{"formula": "bare TiN(100)", "case": "surface Ti atom (bonded to 5 N, and to N of the adsorbate; level with the adsorbate-free surface's top heavy atom) beside intact adsorbed Sn(NMe2)4, coverage 0.86 per nm²", "xc": "r2SCAN ΔSCF on r2SCAN+rVV10 geometries", "remark": "its lab check passed, but had no case like this; at best metastable, as a reacted form is lower", "core-level Ti 2p3/2 binding-energy shift (relative to the substrate's own line) [eV]": 0.20, "initial-state part of the Ti 2p3/2 shift (relative to the substrate's own line) [eV]": 0.33, "final-state (screening) part of the Ti 2p3/2 shift (relative to the substrate's own line) [eV]": -0.13}